DFT results

Formula	Space group	System	Functional	Remark	Result	expt.
orthorhombic NbRu5	Cmmm	-	optB88-vdW	-	density of electronic states g(E) within roughly 0.2 eV on either side of the Fermi level 1.062 states/eV per atom	-
trigonal BaHfV2O8	P-3m1	-	GGA-PBEsol	-	unit-cell parameter a 5.604 Å; lattice constant c 7.217 Å	-
orthorhombic La2ScPd4Sb3	C222	Y(La) center, sublattice concentration 1/6	HSE	-	density of electronic states g(E) within roughly 0.4 eV on either side of the Fermi level 0.366 states/eV per atom	-
trigonal Ba2CaS3	P-3m1	La(Ba) center, 25% La-doped	rSCAN	doubtful	net spin magnetic moment per cell 0.225 μ_B; maximum spin magnetic moment on a single atom 0.048 μ_B	-
NbW3Rh4Ni8	I4/mmm	-	r²SCAN	-	density of electronic states g(E) within roughly 0.4 eV on either side of the Fermi level 0.949 states/eV per atom; ΔE_mix vs. P4/mmm WRhNi2 and P4/mmm NbRhNi2 2.982 meV atom⁻¹	-
(11-20)-oriented rhombohedral CdInSbS surface	R3m	slab thickness = 4.4 Å	HSEsol	-	electron affinity (EA) 3.2 eV	-
Sc2RhIn8	P4/mmm	neutral In interstitial, 33-atom cell, from the pure elements	rev-vdW-DF2	doubtful: it includes the strain energy of another functional's geometry	ΔEf 2.1 eV	-
SnSeO5	C2/c	-	PBEsol+D3(BJ)	doubtful: it includes the strain energy of another functional's geometry	E_f -1.0 eV/atom	-
hexagonal silicon(IV) oxide (SiO2)	P6322	Te(Si) center, sublattice concentration 1/12	r²SCAN	-	calculated largest Eg near the Fermi energy 4.039 eV; calculated highest occupied to lowest unoccupied eigenvalue gap 4.039 eV	undoped SiO2 (phase not stated): band gap = 9.0 eV (300 K)
(110)-oriented cubic TaMoNiAl surface	F-43m	slab thickness = 4.3 Å	DFT-LDA	doubtful: it includes the strain energy of another functional's geometry	surface energy 2.4 J m⁻²	-
trigonal LiRuF6	P312	neutral He(i) center, 24-atom cell, μi = μi(pure element)	MS-B86bl	doubtful: it includes the strain energy of another functional's geometry	ΔEf 1.0 eV	-
(100)-oriented monoclinic Ca2PtAu surface	P21/m	slab thickness = 10.8 Å	HSE	doubtful	density of electronic states g(E) within roughly 0.2 eV on either side of the Fermi level 0.312 states/eV per atom	-
monoclinic SrPb2Te2Se	C2/m	-	DFT-LDA	doubtful: it includes the strain energy of another functional's geometry	ΔE_mix vs. P-3m1 SrPb2Te3 and P-3m1 SrPb2Se3 5.599 meV atom⁻¹	-
trigonal HfNb2C3	P-3m1	-	r2SCAN+SOC	-	density of electronic states g(E) within roughly 0.2 eV on either side of the Fermi level 0.261 states/eV per atom	-
Ga3Al3P2As4	Pm	Sn substituting for As (site 4 of 4), 1 in 8	r²SCAN	-	unit-cell parameter a 5.697 Å; b-axis lattice constant 3.943 Å; lattice constant c 12.00 Å; average distance from the dopant site to its 4 nearest neighbors 2.600 Å; per-atom volume change ΔV/V0 2.236 %	-
BaAl2Te4	P4/nbm	(100) surface, 16.9 Å film	BLYP+D3	doubtful: it includes the strain energy of another functional's geometry	surface energy 0.4 J m⁻²	-